DFT results

GaAlNAs [P3m1], -2% biaxial strain parallel to (0001) | PBE+D3 | calculated bandgap energy 0.00 eV
BaCrSb2 (barium chromium antimonide) [I4/mmm], uniaxially strained by +1.6% along [001] | PBEsol | net magnetization 0.00 μ_B/atom
Si2CSn [R3m] | LDA | V/N 16.1 Å^3/atom
GaAl3N4 (gallium aluminum nitride) [P3m1], uniaxially strained by +0.8% along [0001] | LDA | V/N 10.5 Å^3/atom
Y3Ir2Ga2Sb2 (yttrium iridium gallium antimonide) [C2/m] | PBEsol | min. Ga–1NN distance 2.504 Å | first-shell Ga bond distance (max.) 2.504 Å
TiNbN2 (titanium niobium nitride) [P4/mmm] | PBEsol | ρ 7.046 g cm⁻³ | ⟨dNN⟩ 2.149 Å | unit cell dimension a 3.040 Å | lattice parameter c 4.306 Å | min. NN distance for Nb 2.149 Å
SbFeSe3 [R3], uniaxially strained by -1.6% along [11-20] | PBEsol | highest spin moment of any atom 2.639 μB | E_strain 0.834 meV atom⁻¹ | longitudinal stress in uniaxial tension (+) or compression (−) -0.732 GPa
PbSi5C6 [P31m] | PBEsol | hole effective mass mh* harmonically averaged over directions 0.647 m_0 | Voigt–Reuss–Hill shear modulus 155.2 GPa | E_VRH 369.3 GPa | elastic stiffness c11 427.5 GPa | elastic stiffness c12 102.8 GPa
wurtzite aluminum arsenide [P6_3mc], +3% biaxial strain parallel to (0001) | PBEsol | ε⊥ (normal to the (0001) plane) -1.397 %
Ga5InN6 (gallium indium nitride) [P3m1], -0.5% biaxial strain parallel to (0001) | PBE | calculated bandgap energy 0.70 eV
SnSiO4 [P2_1] | PBEsol (remark: doubtful) | hole effective mass mh* harmonically averaged over directions 5.162 m_0
2H-silicon carbide | SCAN | calculated lowest direct bandgap 4.472 eV; vs lab value: SiC (3C, F-43m): smallest direct gap 6.0 eV (298 K)
Sn2SbTaO6 [Pmm2] | r2SCAN+rVV10 | heat of formation -1.80 eV atom⁻¹
GeSc2S2Te2 [Imm2] | PBE (remark: doubtful: the gap is so narrow that the bands may be inverted) | hole effective mass mh* harmonically averaged over directions 0.315 m_0
MnNiSb (manganese nickel antimonide) [F-43m], same cell size and shape as MnPtSb | PBE (remark: without LO-TO splitting) | highest-frequency Γ mode without LO–TO splitting 160 1/cm
CSi3 [P3m1] | PBEsol | average DOS within approximately ±0.2 eV of the Fermi level 0.250 states/eV per atom | mean Fermi speed 5.722 10⁵ m/s